DFT (PBEsol) gives TiW in Pmmn (remark: doubtful) a mean Fermi velocity of 3.034 10⁵ m/s.